{"compound": "Ce₂PbAt₂", "space_group": "P3̄m1", "method": "r2SCAN+rVV10", "calculated minimum direct band gap [eV]": 0.52, "bandgap calculated with spin–orbit coupling (SOC) [eV]": 0.21}
{"compound": "Te2O3F2", "space_group": "P-1", "method": "GW (G0W0@r2SCAN)", "calculated minimum direct band gap [eV]": 5.54, "quasiparticle weight at the valence band maximum": 0.78, "Z(CBM)": 0.82, "bandgap calculated with spin–orbit coupling (SOC) [eV]": 5.27, "calculated minimum direct band gap with spin-orbit coupling [eV]": 5.47}
{"compound": "NaAgPbBr4", "space_group": "Imma", "method": "HSE06", "calculated minimum direct band gap [eV]": 3.84, "bandgap calculated with spin–orbit coupling (SOC) [eV]": 3.22, "calculated minimum direct band gap with spin-orbit coupling [eV]": 3.39}
{"compound": "Ra₂BiCmO₆", "space_group": "C2/m", "method": "HSE06", "calculated minimum direct band gap [eV]": 2.45}
{"compound": "PbO2", "space_group": "C2/m", "method": "HSE06", "calculated minimum direct band gap [eV]": 0.84, "bandgap calculated with spin–orbit coupling (SOC) [eV]": 0.77, "calculated minimum direct band gap with spin-orbit coupling [eV]": 0.87, "observed": "PbO2 (β, P42/mnm): optical gap = 1.7 eV"}
{"compound": "LiNpBr₄", "space_group": "Imma", "method": "HSE06", "calculated minimum direct band gap [eV]": 3.51}
{"compound": "Ra₂B₂O₅", "space_group": "P1̄", "method": "HSE06", "calculated minimum direct band gap [eV]": 5.33, "bandgap calculated with spin–orbit coupling (SOC) [eV]": 5.06, "calculated minimum direct band gap with spin-orbit coupling [eV]": 5.31}
{"compound": "Zn3(BO3)2", "space_group": "P-1", "method": "r2SCAN", "calculated minimum direct band gap [eV]": 3.57}